Computed values

Q: What does r²SCAN+rVV10 give for I4/mmm XeF2(110) on I4/mmm Ba2HfS4(001)?
A: The work of separation is 0.50 J/m2, the shortest nearest-neighbor distance across the interface is 2.26 Å and the interfacial dipole energy is 1.11 eV.

Task: estimate the r²SCAN+rVV10 result for CaF2 (110) [Fm-3m] grown on Sc2Se3 (001) [Fddd].
Answer: work of separation 0.80 J/m2, shortest nearest-neighbor distance across the interface 1.97 Å and interfacial dipole energy -1.87 eV

Task: estimate the HSE06+SOC result for the In0.1875Al0.375Ga0.4375P/GaAs interface on a (001) GaAs substrate.
Answer: barrier height for electrons going from In0.1875Al0.375Ga0.4375P to GaAs -0.086 eV, barrier height for holes going from In0.1875Al0.375Ga0.4375P to GaAs -0.581 eV, calculated band gap of In0.1875Al0.375Ga0.4375P 1.971 eV and calculated band gap of GaAs 1.304 eV

Q: What does r²SCAN give for YAg on ZnO(0001)?
A: The interfacial energy is -5.48 J/m2.

Q: What does r²SCAN give for ScSi on AlGaAs2(001)?
A: The interfacial energy is 0.23 J/m2.

Task: estimate the HSE06 with r²SCAN's spin-orbit shift result for the MgAl2S4/antimonene vdW heterojunction.
Answer: calculated band gap of antimonene 1.466 eV and calculated band gap of MgAl2S4 3.018 eV

Q: What does r²SCAN+rVV10 give for AuSn (10-10) [P63/mmc] grown on AlInN2 (010) [Pmc21] [wurtzite (10-10)]?
A: The shortest nearest-neighbor distance across the interface is 2.15 Å and the interfacial dipole energy is 0.22 eV.

Task: estimate the r²SCAN+rVV10 with HSE06 band edges result for I-42d ZnGeP2(110) on I-42d CuAlS2(110) (remark: not checked against measurements).
Answer: barrier height for holes going from ZnGeP2 to CuAlS2 0.76 eV and barrier height for electrons going from CuAlS2 to ZnGeP2 -0.50 eV

Task: estimate the r²SCAN+rVV10 with HSE06 band edges result for the BiOI (001) [P4/nmm]/AgAlTe2 (103) [I-42d] interface.
Answer: barrier height for holes going from BiOI to AgAlTe2 -1.52 eV

Task: estimate the r²SCAN+rVV10 result for La10Si8O3 (10-10) [P6/mmm] grown on SrGa4O7 (100) [C2/c] (remark: this method failed a lab check: work of separation).
Answer: work of separation 2.59 J/m2

Q: What does HSE06+SOC give for In0.8125Al0.1875As0.125P0.875/In0.625Ga0.375As0.5P0.5 on InP(001)?
A: The barrier height for electrons going from In0.8125Al0.1875As0.125P0.875 to In0.625Ga0.375As0.5P0.5 is -0.309 eV, the barrier height for holes going from In0.8125Al0.1875As0.125P0.875 to In0.625Ga0.375As0.5P0.5 is -0.284 eV, the calculated band gap of In0.8125Al0.1875As0.125P0.875 is 1.573 eV and the calculated band gap of In0.625Ga0.375As0.5P0.5 is 0.980 eV.

Task: estimate the r²SCAN result for Ba on Ga2AsP(110).
Answer: interfacial energy -2.02 J/m2

Task: estimate the r²SCAN+rVV10 result for the MgSiAs2 (101) [I-42d]/AgInS2 (101) [I-42d] interface, fit 2 (remark: this method missed its lab check).
Answer: barrier height for holes going from MgSiAs2 to AgInS2 -0.25 eV and barrier height for electrons going from AgInS2 to MgSiAs2 0.40 eV

Q: What does r²SCAN with hybrid band edges give for the 4H-SiC/a-P0.6Ga0.4O2.1 interface (remark: a learned potential made the glass)?
A: The barrier height for holes going from 4H-SiC to P0.6Ga0.4O2.1 is 2.699 eV.

Task: estimate the r²SCAN+rVV10 result for a film of Cu (111) on V2C (111).
Answer: work of separation 3.16 J/m2, min(W_sep, 2γ_metal) 3.16 J/m2, wetting angle 45 deg and interfacial separation 1.47 Å

Task: estimate the r²SCAN result for Sn4As3/4H-SiC (000-1).
Answer: interfacial energy 1.49 J/m2

Task: estimate the r²SCAN+rVV10 result for a film of Bi (0001) on B-terminated HfB2 (0001).
Answer: work of separation 1.47 J/m2, wetting angle 0 deg and interfacial separation 2.22 Å

Task: estimate the r²SCAN with HSE06 band edges result for PtSn/6H-SiC (000-1) (remark: this method failed its lab check).
Answer: n-type Schottky barrier 0.91 eV and p-type Schottky barrier 2.00 eV

Q: What does r²SCAN with HSE06 band edges give for a-HfO2 with a largely disordered AgAl overlayer, interfacial oxygen 7 nm⁻² (remark: a learned potential made the glass; doubtful)?
A: The p-type Schottky barrier is 4.144 eV.

Q: What does r²SCAN with HSE06 band edges give for NbGe2/In2AsP (001) (remark: this method failed a lab check: a barrier's change between two contacts on one III–V crystal; this method failed a lab check: a barrier's change between two nitrides or other such compounds on Si or Ge)?
A: The n-type Schottky barrier is 0.03 eV and the p-type Schottky barrier is 0.72 eV.

Task: estimate the HSE06 result for CoSi2/Si(001) contact with the sevenfold interface structure and As dopant atoms on interfacial Si sites (areal density 1.69 × 10¹⁴ cm⁻²) (remark: an idealized interface; the same calculation in r2SCAN failed its lab check).
Answer: ΔφBn, doped minus clean interface -0.48 eV

Q: What does r²SCAN give for Ru/SiGe (100)?
A: The interfacial energy is -0.16 J/m2.

Task: estimate the r²SCAN+rVV10 result for LaTe (100) [Fm-3m] grown on MgCO3 (10-14) [R-3c].
Answer: shortest nearest-neighbor distance across the interface 2.74 Å and interfacial dipole energy 0.16 eV

Q: What does r²SCAN give for TaPt2/AlGaSb2 (001)?
A: The interfacial energy is 0.37 J/m2.